DFT results

At the MACE-MPA-0 (machine-learned potential) level, the (10-10) face of cinnabar-type HgSe (13.5 Å thin film) shows a surface energy of 0.19 J/m^2.

At the PBE level, the (11-20) face of TiNbAlC (titanium niobium aluminum carbide) [No. 187] (4.6 Å thin film) shows a surface energy of 2.50 J/m^2.

According to MACE-MPA-0 (machine-learned potential), the (110) surface of Cs2NiO2 [I4/mmm] (12.3 Å film) has a surface energy of 0.12 J/m^2.

At the r²SCAN level, the (11-20) face of FeCoSi4 (iron cobalt silicide) [No. 166] (3.8 Å thin film) (remark: doubtful) shows a surface energy of 1.73 J/m^2.

At the r²SCAN level, the (100) face of Pb2SSe [No. 129] (6.4 Å thin film) (remark: doubtful: it includes the strain energy of another functional's geometry) shows a surface energy of 0.52 J/m^2.

According to PET-OMat-S (machine-learned potential), the (010) surface of In2GaAlSb4 [Cm] (4.5 Å film) has a surface energy of 0.35 J/m^2.

According to r²SCAN, the (10-10) face of Ti2CN [No. 166] (3.5 Å thin film) (remark: doubtful: it includes the strain energy of another functional's geometry) has a surface energy of 2.91 J/m^2.

According to PBE, the (101) surface of CuBi2 [I4/mcm] (4.4 Å film) (remark: doubtful: it includes the strain energy of another functional's geometry) has a surface energy of 0.28 J/m^2.

At the SevenNet-0 (machine-learned potential) level, the (11-20) surface of InGaSb2 [P3m1] (8.9 Å film) shows a surface energy of 0.29 J/m^2.

At the LDA level, the (110) face of zinc-blende ZnS (7.7 Å thin film) (remark: doubtful: it includes the strain energy of another functional's geometry) shows a surface energy of 0.63 J/m^2.

According to CHGNet 0.3.0 (machine-learned potential), the (111) face of fcc Au (18.8 Å thin film) has a surface energy of 0.36 J/m^2. In the lab, Au (fcc, Fm-3m) shows a mean surface energy of 1.4 J/m² (solid surface tension).

At the PBEsol level, the (010) face of SnSiO4 [No. 65] (16.3 Å thin film) (remark: doubtful: it includes the strain energy of another functional's geometry) shows a surface energy of 1.29 J/m^2.

At the PBE level, the (10-10) face of HfN (hafnium nitride) [No. 194] (8.1 Å thin film) (remark: doubtful: it includes the strain energy of another functional's geometry) shows a surface energy of 2.06 J/m^2.

At the PET-OMat-S (machine-learned potential) level, the (11-20) surface of Ba2N [R-3m] (7.9 Å film) shows a surface energy of 0.11 J/m^2.

According to PW91, the (001) face of ZnWO4 (zinc tungsten oxide) [No. 13] (5.0 Å thin film) (remark: doubtful: it includes the strain energy of another functional's geometry) has a surface energy of 0.63 J/m^2.

At the PBEsol level, the (11-20) face of Ce2PAs [No. 166] (4.1 Å thin film) shows a surface energy of 1.35 J/m^2.

At the PBE level, the (001) surface of PtCu2Al2 [C2/m] (4.5 Å film) shows a surface energy of 1.50 J/m^2.

According to PET-OMat-S (machine-learned potential), the (10-10) face of Ag2In3 intermetallic [No. 164] (8.3 Å thin film) has a surface energy of 0.51 J/m^2.

According to MACE-MPA-0 (machine-learned potential), the (010) face of BeZn2S2Se [No. 44] (22.2 Å thin film) has a surface energy of 0.45 J/m^2.

At the r²SCAN level, the (010) surface of Fe5CoNi2 [Cmm2] (9.6 Å film) (remark: doubtful: it includes the strain energy of another functional's geometry) shows a surface energy of 2.38 J/m^2.

At the PBEsol level, the (100) face of HfSnO4 (hafnium tin oxide) [No. 65] (13.5 Å thin film) shows a surface energy of 1.03 J/m^2.

According to optB88-vdW, the (001) face of Zr2Ag intermetallic [No. 139] (17.9 Å thin film) (remark: doubtful: it includes the strain energy of another functional's geometry) has a surface energy of 2.38 J/m^2.

According to PET-OMat-S (machine-learned potential), the (10-10) face of omega-phase Ti (9.0 Å thin film) has a surface energy of 1.96 J/m^2. In experiments on Ti (P63/mmc), the mean surface energy is 1.7 J/m².

At the r²SCAN level, the (110) surface of SiTe2 [I-42d] (20.0 Å film) (remark: doubtful: it includes the strain energy of another functional's geometry) shows a surface energy of 0.43 J/m^2.